Simulation summary

crystal; case; method; remark; Bader effective charge of In, positive for electron loss [e]; In Bader volume [Å³]; In magmom [Bohr magnetons]; distance between In and the closest atom [angstrom]
amorphous WN with one W atom replaced by In; site average; r²SCAN; a learned potential made the glass; 1.25; 13.4; 0.0; 2.17